DFT results

DFT-r2SCAN gives VNiIr2 [R-3m] a sizes of spin moments (with spin-orbit coupling, Ni) of 0.28 μB and a net spin moment (with spin-orbit coupling) of 0.24 μB per formula unit.
r²SCAN+U gives Sr2Cu3O4I2 [No. 139] a sizes of spin moments (with spin-orbit coupling, Cu) of 0.63 μB and a net spin moment (with spin-orbit coupling) of 1.00 μB per formula unit.
DFT-r2SCAN gives Sr2PtAmO6 [P21/c] a sizes of spin moments (with spin-orbit coupling, Am) of 4.34 μB and a net spin moment (with spin-orbit coupling) of 4.85 μB per formula unit.
DFT-r2SCAN predicts that Sc4In3Sn [No. 51] has a sizes of spin moments (with spin-orbit coupling, Sc) of 0.46 μB and a net spin moment (with spin-orbit coupling) of 2.46 μB per formula unit.
DFT-r2SCAN gives Yb2YTaO7 [No. 63] a sizes of spin moments (with spin-orbit coupling, Yb) of 0.84 μB.
DFT-r2SCAN predicts that Ti2CrIr2AgAl2 [No. 115] has a sizes of spin moments (with spin-orbit coupling, Ti) of 0.28 μB, a sizes of spin moments (with spin-orbit coupling, Cr) of 1.94 μB and a net spin moment (with spin-orbit coupling) of 1.42 μB per formula unit.
r²SCAN+U predicts that AgPu(SO4)2 [C2/m] has a sizes of spin moments (with spin-orbit coupling, Pu) of 4.36 μB and a net spin moment (with spin-orbit coupling) of 4.87 μB per formula unit.
r²SCAN+U predicts that HgPu(PO4)2 [No. 12] has a sizes of spin moments (with spin-orbit coupling, Pu) of 3.40 μB and a net spin moment (with spin-orbit coupling) of 3.86 μB per formula unit.